{"compound": "SiSn", "space_group": "R-3m", "system": "+1% uniaxial strain along [0001]", "method": "GFN1-xTB (tight binding)", "energy relative to the unstrained cell [meV/atom]": 0.758, "uniaxial stress, positive in tension [GPa]": 0.841}
{"compound": "As1 Ca4 Cl1 S1 Se1", "space_group": "I-4m2", "system": "uniaxially strained by -1% along [100]", "method": "DFT-LDA", "energy relative to the unstrained cell [meV/atom]": 0.961, "uniaxial stress, positive in tension [GPa]": -1.327}
{"compound": "thortveitite (Sc2Si2O7)", "space_group": "C2/m", "system": "-3% biaxial strain in the (100) plane", "method": "mBEEF", "energy relative to the unstrained cell [meV/atom]": 18.62, "mean in-plane stress, positive in tension [GPa]": -8.098}
{"compound": "cadmium lead sulfide (CdPb2S3)", "space_group": "Immm", "system": "(001)-plane biaxial strain: +0.8%", "method": "r2SCAN meta-GGA", "energy relative to the unstrained cell [meV/atom]": 1.091, "mean in-plane stress, positive in tension [GPa]": 0.876}
{"compound": "tungsten(III) fluoride (WF3)", "space_group": "C2/m", "system": "(001)-plane biaxial strain: +2.4%", "method": "rVV10", "energy relative to the unstrained cell [meV/atom]": 12.71, "mean in-plane stress, positive in tension [GPa]": 6.622}
{"compound": "La1 P1 Se1 Sr1", "space_group": "R3m", "system": "+1.6% biaxial strain parallel to (0001), zero out-of-plane strain", "method": "PET-MAD-S 1.6 (machine-learned potential)", "energy relative to the unstrained cell [meV/atom]": 5.781, "mean in-plane stress, positive in tension [GPa]": 1.900}
{"compound": "Ag1 B1 S2", "space_group": "I-42d", "system": "(001)-plane biaxial strain: -2%", "method": "PET-OMat-S+D3(BJ) (machine-learned potential)", "energy relative to the unstrained cell [meV/atom]": 4.780, "mean in-plane stress, positive in tension [GPa]": -2.533}
{"compound": "In6P4SbAs", "space_group": "Cm", "system": "+3% biaxial strain in the (010) plane", "method": "DFT (PBEsol)", "energy relative to the unstrained cell [meV/atom]": 16.85, "mean in-plane stress, positive in tension [GPa]": 3.190}
{"compound": "cadmium zinc oxide (Cd3ZnO4)", "space_group": "Pm", "system": "shear strain of +3.6% between the [001] and [010] directions", "method": "PET-OMAD-S (machine-learned potential)", "energy relative to the unstrained cell [meV/atom]": 0.997, "shear stress [GPa]": 0.602}
{"compound": "ScAlN2", "space_group": "P-4m2", "system": "+2% biaxial strain in the (001) plane, other dimensions held", "method": "DFT (PBEsol)", "energy relative to the unstrained cell [meV/atom]": 10.35, "mean in-plane stress, positive in tension [GPa]": 6.684}
{"compound": "magnesium mercury selenide (Mg3HgSe4)", "space_group": "P-43m", "system": "(111)-plane biaxial strain: +1.6%", "method": "PET-MAD-S 1.6 (machine-learned potential)", "energy relative to the unstrained cell [meV/atom]": 3.755, "mean in-plane stress, positive in tension [GPa]": 1.361}
{"compound": "RuCoNiAl3 intermetallic", "space_group": "P4mm", "system": "(001)-plane biaxial strain: -2%", "method": "PET-OMat-S (machine-learned potential)", "energy relative to the unstrained cell [meV/atom]": 8.798, "mean in-plane stress, positive in tension [GPa]": -5.643}
{"compound": "SiGe", "space_group": "R-3m", "system": "+1.5% biaxial strain in the (0001) plane", "method": "r2SCAN meta-GGA", "energy relative to the unstrained cell [meV/atom]": 5.855, "mean in-plane stress, positive in tension [GPa]": 2.966}
{"compound": "yttrium ruthenium phosphide (YRu2P2)", "space_group": "I4/mmm", "system": "shear strain of +2.25% between the [100] and [001] directions", "method": "PET-OMat-S (machine-learned potential)", "energy relative to the unstrained cell [meV/atom]": 2.145, "shear stress [GPa]": 1.900}
{"compound": "OsGa3 intermetallic", "space_group": "P42/mnm", "system": "(001)-plane biaxial strain: +1.2%", "method": "r2SCAN meta-GGA", "energy relative to the unstrained cell [meV/atom]": 3.684, "mean in-plane stress, positive in tension [GPa]": 2.705}
{"compound": "Al1 B2 N3", "space_group": "P-4m2", "system": "(001)-plane biaxial strain: +1.5%", "method": "PET-OMAD-S (machine-learned potential)", "energy relative to the unstrained cell [meV/atom]": 5.903, "mean in-plane stress, positive in tension [GPa]": 8.549}
{"compound": "PtPbBiO6", "space_group": "P312", "system": "-1.2% biaxial strain in the (0001) plane", "method": "SevenNet-0 (machine-learned potential)", "energy relative to the unstrained cell [meV/atom]": 2.240, "mean in-plane stress, positive in tension [GPa]": -1.998}
{"compound": "As1 B4 N2 P1", "space_group": "P3m1", "system": "shear strain of +2.25% between the [11-20] and [0001] directions", "method": "HSE03", "energy relative to the unstrained cell [meV/atom]": 2.288, "shear stress [GPa]": 3.557}
{"compound": "TiAg3 intermetallic", "space_group": "P63/mmc", "system": "(0001)-plane biaxial strain: -2%", "method": "HSE03", "remark": "doubtful", "energy relative to the unstrained cell [meV/atom]": 8.854, "mean in-plane stress, positive in tension [GPa]": -4.237}
{"compound": "Y2Sc3In2N7", "space_group": "R3m", "system": "-3% biaxial strain in the (0001) plane", "method": "r2SCAN+D3(BJ)", "energy relative to the unstrained cell [meV/atom]": 33.08, "mean in-plane stress, positive in tension [GPa]": -14.78}
{"compound": "As2 In5 N1 P2", "space_group": "R3m", "system": "(0001)-plane biaxial strain: -1.6%", "method": "r2SCAN+SOC", "energy relative to the unstrained cell [meV/atom]": 5.547, "mean in-plane stress, positive in tension [GPa]": -2.296}
{"compound": "Hf2 S2 Se4 Zr1", "space_group": "C2/m", "system": "-3% biaxial strain parallel to (001), zero out-of-plane strain", "method": "r2SCAN+D3(BJ)", "energy relative to the unstrained cell [meV/atom]": 14.30, "mean in-plane stress, positive in tension [GPa]": -3.381}
{"compound": "Co1 O2 Se2 Sr2 Zn1", "space_group": "P3m1", "system": "uniaxially strained by -1.5% along [11-20]", "method": "CHGNet 0.3.0+D3(BJ) (machine-learned potential)", "remark": "not the ground state", "energy relative to the unstrained cell [meV/atom]": 0.552, "uniaxial stress, positive in tension [GPa]": -0.562}
{"compound": "As3 Ga3 In1 P1", "space_group": "R3m", "system": "+3% strain along [1-100], no Poisson relaxation", "method": "DFT (PBEsol)", "energy relative to the unstrained cell [meV/atom]": 7.691, "uniaxial stress, positive in tension [GPa]": 3.451}
{"compound": "Cs3 F1 H2", "space_group": "Immm", "system": "(001)-plane biaxial strain: +1.5%", "method": "SevenNet-l3i5 (machine-learned potential)", "energy relative to the unstrained cell [meV/atom]": 0.539, "mean in-plane stress, positive in tension [GPa]": 0.166}
{"compound": "skippenite (Bi2Se2Te)", "space_group": "R-3m", "system": "shear strain of +2.4% between the [1-100] and [11-20] directions", "method": "rVV10", "energy relative to the unstrained cell [meV/atom]": 1.495, "shear stress [GPa]": 0.625}
{"compound": "cubic boron monoarsenide", "system": "+2% biaxial strain parallel to (110), zero out-of-plane strain", "method": "DFT (PBEsol)", "energy relative to the unstrained cell [meV/atom]": 12.01, "mean in-plane stress, positive in tension [GPa]": 6.828}
{"compound": "indium aluminum nitride (InAl2N3)", "space_group": "P3m1", "system": "uniaxially strained by -2% along [0001]", "method": "r2SCAN meta-GGA", "energy relative to the unstrained cell [meV/atom]": 5.759, "uniaxial stress, positive in tension [GPa]": -7.440}
{"compound": "B1 Cu2 Ga1 Te4", "space_group": "I-4", "system": "+1% strain along [100], no Poisson relaxation", "method": "DFT (PBEsol)", "energy relative to the unstrained cell [meV/atom]": 0.709, "uniaxial stress, positive in tension [GPa]": 0.947}
{"compound": "Al3 Ga5 Se7 Te1", "space_group": "P3m1", "system": "(0001)-plane biaxial strain: -0.75%", "method": "rVV10", "energy relative to the unstrained cell [meV/atom]": 0.947, "mean in-plane stress, positive in tension [GPa]": -0.777}
{"compound": "Cd2 S1 Te1", "space_group": "P-4m2", "system": "uniaxially strained by +3.6% along [100]", "method": "r2SCAN meta-GGA", "energy relative to the unstrained cell [meV/atom]": 4.941, "uniaxial stress, positive in tension [GPa]": 1.528}
{"compound": "actinium yttrium thallium telluride (Ac2YTl3Te6)", "space_group": "C2/m", "system": "(010)-plane biaxial strain: +1%", "method": "r2SCAN meta-GGA", "energy relative to the unstrained cell [meV/atom]": 1.348, "mean in-plane stress, positive in tension [GPa]": 0.547}